Computed values

When an O vacancy with added S near the interface of amorphous SiO2 on amorphous InGaZnO4 (0.7 Å into the amorphous InGaZnO4 from interface 2) is calculated with TASK (remark: one site in one model; a metastable level in HSE06; the same calculation in HSE06 missed its lab check), the ε(+2/+1) − E_VBM, a-InGaZnO4 is 1.38 eV. When an O vacancy with added H and F near the a-Al2O3/a-InGaZnO4 interface (5.1 Å from interface 1 on the amorphous Al2O3 side) is calculated with HISS (remark: one site in one model; a metastable level in HSE06; the same calculation in HSE06 missed its lab check), the ε(+1/0) − E_VBM, a-InGaZnO4 is 1.93 eV.